Task: estimate the RPBE at r2SCAN's lattice result for N at the O position neighboring a H interstitial in baddeleyite (ZrO2) (charge +2, at a 3-fold site of O, C1 symmetry, local vibrational mode: the 2nd highest of 3, a bend or wag of H across its bond to N).
Answer: harm. freq. 1414 cm⁻¹

Task: estimate the ωB97X-D3(BJ) result for gaseous OsI2 (name: osmium diiodide).
Answer: harmonic wavenumber of normal mode 1 of 4 in order of increasing frequency 34 cm⁻¹, harmonic wavenumber of normal mode 2 of 4 in order of increasing frequency 34 cm⁻¹, harmonic wavenumber of normal mode 3 of 4 in order of increasing frequency 187 cm⁻¹ and harmonic wavenumber of normal mode 4 of 4 in order of increasing frequency 258 cm⁻¹

Task: estimate the rev-vdW-DF2 result for the band of the antisymmetric C-H stretch of CH3 bonded to N (the lower in wavenumber of 2 such; one mode per cell) at the reacting site after the step O-H* + SiMe2(NMe2)2 → O-SiMe(NMe2)2* + CH4 on amorphous SiO2 with 4.1 OH per nm² (1.5 nm² cell) (remark: such values missed their lab check in r2SCAN+rVV10; one small patch, and a learned potential made the glass; the product may have lower forms).
Answer: harm. freq. 2966 cm⁻¹

Task: estimate the HSE06 at r2SCAN's lattice result for C on Al's site next to Mg on Al's site in alpha-Al2O3 (R-3c) (charge 0, C1 symmetry, local vibrational mode: the highest of 3, mainly a stretch of O-C) (remark: its lab check passed, but had no case like this).
Answer: harm. freq. 1515 cm⁻¹

Q: What does r2SCAN+rVV10 give for the band of the twist of SiH2 bonded to C and Ge (mixed with the rock of CH3 bonded to Si; one mode per cell) at the reacting site after the step SiH3CH3(g) → SiH2CH3* + H* (at neighbouring atoms of two dimers in one row (bare Si and bare Ge)) on clean, 2×1-reconstructed (001) face of silicon (supercell cross-section 2.4 nm²) (remark: the product may have lower forms)?
A: The harm. freq. is 606 cm⁻¹ and the harmonic frequency of the deuterated isotopologue (D replacing H) is 434 cm⁻¹.

Task: estimate the GGA-PBEsol result for the band of the scissor of NH2 bonded to Si (5 modes per cell) at the reacting site before the step N-H* + Hf(NEtMe)4 → N-Hf(NEtMe)3* + HNEtMe on β-Si3N4(0001) with 6.0 NH2/nm² and 6.0 NH/nm² (supercell cross-section 1.5 nm²) (remark: such values missed their lab check in r2SCAN+rVV10).
Answer: ω_harm (intensity-weighted mean) 1444 cm⁻¹

Q: What does HSE06 at r2SCAN's lattice give for C at the O position in baddeleyite-type HfO2 (charge +3, at a 3-fold site of O, C1 symmetry, local vibrational mode: the highest of 2) (remark: its lab check passed, but had no case like this)?
A: The harm. freq. is 1083 cm⁻¹.

Q: What does ωB97X-D3(BJ) give for gaseous V(SH)⁻ (quartet, anion of: (sulfanyl)vanadium)?
A: The harmonic wavenumber of normal mode 1 of 3 in order of increasing frequency is 290 cm⁻¹, the harmonic wavenumber of normal mode 2 of 3 in order of increasing frequency is 464 cm⁻¹ and the harmonic wavenumber of normal mode 3 of 3 in order of increasing frequency is 2703 cm⁻¹.

Task: estimate the r²SCAN result for interstitial H next to interstitial H in cubic BAs (F-43m) (charge 0, C3v symmetry, local vibrational mode: the 5th highest of 6, a bend or wag of H across its bonds to As and B, 2-fold degenerate, in a phonon gap) (remark: its lab check passed, but had no case like this; the cell may be too small).
Answer: harm. freq. 568 cm⁻¹ and ω_harm (H → D at both defect H sites) 439 cm⁻¹

Task: estimate the PBEsol at r2SCAN's lattice result for Si on In's site in bixbyite In2O3 (Ia-3) (charge +1, S6 symmetry, local vibrational mode: the 2nd highest of 3 found about its light atoms, in a phonon gap) (remark: its lab check passed, but had no case like this; further local modes may be missing; may lie within the host's longitudinal optical band).
Answer: harm. freq. 261 cm⁻¹

Q: What does HSE06 at r2SCAN's lattice give for N at the O position neighboring N at the O position in InGaZnO4 (indium gallium zinc oxide) (#10) (Ga and Zn ordered in rows, charge +1, Ci but nearly C2h symmetry, local vibrational mode: the highest of 3 found about its light atoms, mainly a stretch of N-N) (remark: its lab check passed, but had no case like this; the defect has a further local mode, which wasn't calculated)?
A: The harm. freq. is 1091 cm⁻¹.

Task: estimate the GGA-PBEsol result for N on S's site next to Ta on Mo's site in 2H-MoS2 (P63/mmc) (2H polytype, at the measured lattice, charge 0, Cs symmetry, local vibrational mode: the 3rd highest of 4).
Answer: harm. freq. 541 cm⁻¹